| compound | space group | system | theory | remark | result |
|---|---|---|---|---|---|
| CsRbSb2O5 | P1 | - | r²SCAN | doubtful | hole mass (harmonic mean over directions) 4.964 m_e |
| CsPbI<sub>3</sub> | Cmcm | - | r²SCAN | doubtful | hole mass (harmonic mean over directions) 0.592 m_e |
| MgHg4Zn2Te7 | Imm2 | - | r²SCAN | - | hole mass (harmonic mean over directions) 0.107 m_e |
| CuGaSi<sub>2</sub>O<sub>6</sub> | R3 | at p = 5 GPa | HSE | doubtful | hole mass (harmonic mean over directions) 4.105 m_e |
| In<sub>4</sub>SnTe<sub>4</sub> | Pa-3 | - | rev-vdW-DF2 | - | hole mass (harmonic mean over directions) 0.191 m_e |
| ordered AlP<sub>0.125</sub>As<sub>0.375</sub>Sb<sub>0.5</sub> | C2 | uniaxially strained by -1.5% along [010] | GGA-PBEsol | - | hole mass (harmonic mean over directions) 0.224 m_e |
| ordered MoOI<sub>0.5</sub>Cl<sub>3.5</sub> | P1 | ε<sub>biax</sub> = -0.75% in the (100) plane | rev-vdW-DF2 | doubtful | hole mass (harmonic mean over directions) 2.023 m_e |
| ordered In<sub>0.4</sub>Ga<sub>0.6</sub>N | Cm | - | GGA-PBEsol | - | hole mass (harmonic mean over directions) 0.182 m_e |
| fcc Ar | - | - | vdW-DF3-opt1 | - | hole mass (harmonic mean over directions) 2.263 m_e |
| BeMg<sub>3</sub>S<sub>2</sub>Se<sub>2</sub> | R3m | (10-10) in-plane biaxial strain of -2.25%, no out-of-plane cell relaxation | TASK | - | hole mass (harmonic mean over directions) 0.701 m_e |
| thiourea (CH4N2S) | Pnma | at 4 GPa | r2SCAN+D4 | doubtful | hole mass (harmonic mean over directions) 1.042 m_e |
| C<sub>26</sub>H<sub>16</sub>O<sub>2</sub> | P2<sub>1</sub>/c | (010) in-plane biaxial strain of +3%, no out-of-plane cell relaxation | rVV10 | - | hole mass (harmonic mean over directions) 2.144 m_e; energy relative to the unstrained cell 1.167 meV/atom; mean in-plane stress, positive in tension 0.588 GPa |
| AgAlO2 | P63/mmc | - | GGA-PBEsol | doubtful: two programs disagree under PBEsol | hole mass (harmonic mean over directions) 3.553 m_e |
| MgB2SiN4 | I-42m | - | r²SCAN | doubtful | hole mass (harmonic mean over directions) 1.739 m_e |
| CsRbO8BrCl | R3m | - | r²SCAN | doubtful | hole mass (harmonic mean over directions) 6.593 m_e |
| Li<sub>2</sub>InBS<sub>4</sub> | Ama2 | - | r²SCAN | - | hole mass (harmonic mean over directions) 1.058 m_e; energy relative to the I-4 order 44.71 meV/atom |